Computed values

Within HSE06, a (100) slab of MgScHf (thickness ≈ 8 Å, In substituted for the outermost Mg) is found to have a calculated band gap of 0.00 eV. A sodium-for-titanium substitution (Na_Ti) (3-fold site) in titanium aluminium carbide 312 MAX phase (substitution level 1/24) was studied in GGA-PBEsol, where its density of states within about 0.4 eV of the Fermi level equals 0.378 states/eV per atom. Within HSE06, La6Sc3Pd2Ir10Sb9 (C2) (middle impurity pair) (remark: doubtful: it includes the strain energy of another functional's geometry) is found to have an interaction energy of the pair (negative for attraction) of 0.078 eV. Within HSE06, the (11-20) facet of MoRuGe (P-6m2) (10.5 Å thick film) is found to have a density of states within about 0.2 eV of the Fermi level of 0.544 states/eV per atom.